Within r2SCAN+U+rVV10, Sn2CrKBr8 in P-1, triclinic is found to have a mean Bader atomic volume of potassium of 23.2 Å^3, a mean Bader atomic volume of chromium of 10.2 Å^3, a mean Bader atomic volume of tin of 25.6 Å^3 and a mean Bader atomic volume of bromine of 36.2 Å^3.
EuGd2Te4 in P2/m was studied in r2SCAN+U, where its site-averaged Eu spin moment (incl. induced contributions) equals 6.96 μB.
NbAgBaS4 in P21/m, monoclinic was studied in r2SCAN+rVV10, where its second-order elastic constant C44 equals 8.8 GPa, its second-order elastic constant C55 equals 21.5 GPa, its second-order elastic constant C66 equals 9.8 GPa, its second-order elastic constant C15 equals -11.8 GPa, its second-order elastic constant C25 equals -6.9 GPa and its second-order elastic constant C35 equals 12.4 GPa.
Ce2I3Cl2 in C2/m, monoclinic was studied in r2SCAN+U, where its magnetic moment equals 0.00 μ_B/atom.
LaSc2Pt4Al in R-3m was studied in DFT (r2SCAN), where its worst-axis ρ0λ equals 20.2 ×10⁻¹⁶ Ω m².
Ti2ON in P4/mmm, tetragonal was studied in hybrid DFT (HSE06), where its calculated band gap equals 0.00 eV.
Within r2SCAN+rVV10, AgTl2Br2Cl2 in Pmm2, orthorhombic is found to have a Vzz at the Ag nucleus of 6.52 ×10²¹ V/m², an Ag-site field-gradient asymmetry parameter of 0.02, a Vzz at the Br nucleus of 31.6 ×10²¹ V/m², a Br-site field-gradient asymmetry parameter of 0.01, a magnitude of e²qQ/h at the Br site of 236 MHz and a highest NQR transition frequency for Br of 118 MHz.
Within r2SCAN+U, Ra2NiWO6 in Fm-3m is found to have an enthalpy of formation of -2.51 eV per atom.